First-principles data

Crystal & Symmetry & System & Theory & Nearest-neighbour Sr–N distance, charge state +2 [Å] & Strontium displacement from the lattice site in the +2 charge state [Å] & Nearest-neighbour Sr–N distance, charge state +1 [Å] & Strontium displacement from the lattice site in the +1 charge state [Å] & Nearest-neighbour Sr–N distance, charge state 0 [Å] & Strontium displacement from the lattice site in the 0 charge state [Å] \\
\hline
GaAl7N8 & No. 8 & substitutional Sr impurity at the Al site (Sr(Al)), an ordered alloy, on the 2a site with 4 N neighbours at a mean 1.90 Å & DD-RSH-CAM & 2.27 & 0.13 & 2.27 & 0.15 & 2.29 & 0.15 \\